DFT results

Calculations on CaGe2S2 (P-3m1) with the study of doping limits (r2SCAN, against HSE06's band edges) yield a Fermi-level limit for hole doping, measured upward from the top of the valence band of -0.75 eV and a depth of the n-type pinning level below the bottom of the conduction band of -1.08 eV.
With the study of doping limits (r2SCAN+rVV10, against HSE06's band edges), we obtain for Bi2Te2S (R-3m) a Fermi-level limit for hole doping, measured upward from the top of the valence band of -0.02 eV and a depth of the n-type pinning level below the bottom of the conduction band of -0.25 eV.
With the study of doping limits (r2SCAN+rVV10, against HSE06's band edges), we obtain for Ga3AlTe4 (P3m1) a Fermi-level limit for hole doping, measured upward from the top of the valence band of -0.54 eV.
With the study of doping limits (r2SCAN, against HSE06's band edges), we obtain for rhombohedral KNbO3 (R3m) a Fermi-level limit for hole doping, measured upward from the top of the valence band of 1.16 eV and a depth of the n-type pinning level below the bottom of the conduction band of -0.81 eV.